First-principles data

According to B2GP-PLYP-D3(BJ)//ωB97X-D3(BJ), the gas-phase reaction e + CH2FCHF2 → CH2FCF2 + H⁺ + 2e (parent molecule: 1,1,2-trifluoroethane) (remark: this method's mean absolute error is over its lab check's limit) has a thermochemical threshold at 0 K of 17.79 eV.

According to r2SCAN-D4//ωB97X-D3(BJ), the gas-phase ion-pair formation e⁻ + WF6(SMe2) → WF6⁻ + Me2S⁺ + e⁻ (remark: not checked against measurements) has a thermochemical threshold at 0 K of 5.93 eV.

According to r2SCAN-D4//ωB97X-D3(BJ), the gas-phase dissociative electron attachment e⁻ + Ge(allyl)2 → Ge(allyl) + allyl⁻ (remark: not checked against measurements) has a thermochemical threshold at 0 K of 1.44 eV.

At the CCSD(T)//ωB97X-D3(BJ) level, the gas-phase DEA channel SbH2(NCO) + e⁻ → SbH2 + NCO⁻ (remark: not checked against measurements) shows a thermochemical threshold at 0 K of -0.38 eV.

At the B2GP-PLYP-D3(BJ)//ωB97X-D3(BJ) level, the gas-phase dissociative electron attachment e⁻ + In(tBu)3 → In(tBu)2⁻ + tBu (remark: not checked against measurements) shows a thermochemical threshold at 0 K of 0.68 eV.

According to PBE0-D3(BJ)//ωB97X-D3(BJ), the reaction GeF4(NH3)(g) + e⁻ → GeF3(NH3)⁺(g) + F(g) + 2e⁻ (remark: not checked against measurements) has a thermochemical threshold at 0 K of 12.15 eV.

According to B2GP-PLYP-D3(BJ)//ωB97X-D3(BJ), the gas-phase DEA reaction AuCl(PF3) + e⁻ → Au(PF3) + Cl⁻ (remark: not checked against measurements) has a thermochemical threshold at 0 K of 1.00 eV.

According to B2GP-PLYP-D3(BJ)//ωB97X-D3(BJ), the gas-phase dissociative ionization e⁻ + BMe2(OSiH3) → BMe(OSiH3) + CH3⁺ + 2 e⁻ (remark: not checked against measurements) has a thermochemical threshold at 0 K of 14.03 eV.

According to PBE0-D3(BJ)//ωB97X-D3(BJ), the gas-phase dissociative ionization e⁻ + HfMeCl → HfCl⁺ + CH3 + 2 e⁻ (remark: not checked against measurements) has a thermochemical threshold at 0 K of 10.03 eV.

According to B2GP-PLYP-D3(BJ)//ωB97X-D3(BJ), the gas-phase reaction e + AsH(SiH3) → SiH3⁺ + AsH + 2e (remark: not checked against measurements) has a thermochemical threshold at 0 K of 10.58 eV.

According to ωB97M-V//ωB97X-D3(BJ), the gas-phase reaction e + RhOF2 → RhF2 + O⁺ + 2e (remark: not checked against measurements) has a thermochemical threshold at 0 K of 16.57 eV.

According to B2GP-PLYP-D3(BJ)//ωB97X-D3(BJ), the gas-phase dissociative ionization e⁻ + ZnCpCl → ZnCl + Cp⁺ + 2 e⁻ (remark: not checked against measurements) has a thermochemical threshold at 0 K of 11.11 eV.